Computed values

ZnTe (space group P-3m1)
functional: LDA (VWN)
directional harmonic mean hole mass ⟨1/m_h*⟩⁻¹: 0.261 m_e
observed: ZnTe (zincblende, F-43m): hole mass = 0.68 m_e (300 K)

Rb2GeClBr5 (space group I4mm, tetragonal), under biaxial strain of +0.8% in the (001) plane
functional: PBEsol
remark: doubtful
directional harmonic mean hole mass ⟨1/m_h*⟩⁻¹: 1.072 m_e